DFT results

HSE06 hybrid DFT run on AlBa₃Ga₂La₃Si₃ (C2) finished: E_f = -0.54 eV atom⁻¹
PET-MAD-S 1.6 (machine-learned potential) run on BaGa₃In (I4̄m2) finished: Voigt–Reuss–Hill shear modulus = 28.60 GPa, Hill-averaged Young's modulus = 71.18 GPa, c11 = 71.58 GPa, c12 = 34.61 GPa, c13 = 30.14 GPa, c33 = 85.42 GPa
DFT (PBEsol) run on CuPZr₂ (Amm2) finished: min. optical phonon freq. at Γ (imag. as negative) = 153.2 cm⁻¹, e-ph coupling constant = 0.328, electronic mean free path ℓ at 300 K = 4.780 nm
r²SCAN+rVV10 run on Co₂NbRu₃ (P6̄m2) finished: magnetization M = 0.65 Bohr magnetons per atom
r²SCAN+D4 run on Mg2Zn2S3Se (P3m1), +2% uniaxial strain along [11-20] finished: relative permittivity εr (electronic contribution, averaged over directions) = 4.739, long-wavelength index of refraction (isotropic average) = 2.177
r2SCAN meta-GGA run on Sc6SiGeC2 (Fm-3m) finished: min. optical phonon freq. at Γ (imag. as negative) = 81.88 cm⁻¹
HSE06 hybrid DFT run on Cs₃HO₄S (P4̄3m) finished: min. optical phonon freq. at Γ (imag. as negative) = 20.14 cm⁻¹
vdW-DF3-opt2 run on F₆HfNb (Fm3̄m) (remark: doubtful: a missing or small moment may come from starting with too little spin, or none) finished: min. optical phonon freq. at Γ (imag. as negative) = 63.36 cm⁻¹